Simulation summary

Compound, Symmetry, System, Theory, Remark, Surface energy γ [J m-2]
TiMoFe2(110), "P4/mmm, no. 123", 4.2 Å thick, LDA, doubtful: it includes the strain energy of another functional's geometry, 2.75
orthorhombic palladium monogermanide(010), -, 5.3 Å thick, LDA, doubtful: it includes the strain energy of another functional's geometry, 1.36
ordered CdS0.8Se0.2(11-20), "R3m, no. 160", 6.3 Å thick, GGA-PBE, -, 0.35
half-Heusler ZrCoBi(110), -, 6.5 Å thick, SevenNet-0 (machine-learned potential), -, 1.12
In2Al3Sb5, R3m, "(11-20) surface, 8.9 Å film", PET-OMat-S (machine-learned potential), -, 0.43
ordered Ga0.5Al0.5N(11-20), "P3m1, no. 156", 6.3 Å thick, SevenNet-0 (machine-learned potential), -, 1.90
BaPb(010), "Cmcm, no. 63", 19.4 Å thick, PW91, doubtful: it includes the strain energy of another functional's geometry, 0.26
HfSiO4, Cmmm, "(010) surface, 13.0 Å film", PET-OMat-S+D3(BJ) (machine-learned potential), -, 1.53
NbWSi4, C2/m, "(100) surface, 16.1 Å film", GGA-PBEsol, doubtful: it includes the strain energy of another functional's geometry, 2.32
PaC2 (protactinium dicarbide), "I4/mmm, no. 139", "(001) facet, 9.1 Å thick", MACE-MPA-0 (machine-learned potential), -, 1.87
ordered Hf0.5Zr0.5C(10-10), "R-3m, no. 166", 3.8 Å thick, GGA-PBE, doubtful: it includes the strain energy of another functional's geometry, 2.76
SrInAl2Sb(11-20), "P3m1, no. 156", 9.0 Å thick, MACE-MPA-0 (machine-learned potential), -, 0.40